bare, unpassivated (110) In0.5Ga0.5As, N atom (bonded to 2 H and C, and to Ga of the surface) of intact adsorbed aniline, surface coverage 0.69 nm⁻² by r2SCAN on r2SCAN+rVV10 geometries (remark: the alloy is an ordered stand-in) => Bader atomic charge q(N) in the electronic ground state -1.26 e, Bader charge on N in the core-hole state, including the charge of the hole -1.28 e, increase in the adsorbate's Bader electron population with the core hole (an overestimate of the charge transfer) 0.28